Simulation summary

Task: estimate the r2SCAN+rVV10 result for Zn4Se3S (Pmm2).
Answer: E_form -0.86 eV per atom

Task: estimate the the study of doping limits (r2SCAN, against HSE06's band edges) result for orthorhombic ZnGeN2 (Pna21).
Answer: p-type pinning level E_pin − E_VBM 1.23 eV, depth of the n-type pinning level below the bottom of the conduction band -0.01 eV and minimum of the electron and hole doping limits -0.01 eV

Q: What does r2SCAN give for langasite-type Ba3Ga3TaSi2O14?
A: The compression modulus is 101 GPa.

Q: What does LDA give for hexagonal Ni2In (compare: mixture)?
A: The calculated Eg (LDA) is 0.00 eV.